Computed values

Cu3AuZn4 [P4/mmm] | r²SCAN | shear modulus 33.9 GPa | Young's modulus 93.8 GPa | Poisson ratio 0.38 | density 10.1 g/cm³ | hydrostatic bulk modulus 134 GPa | universal anisotropy index 8.2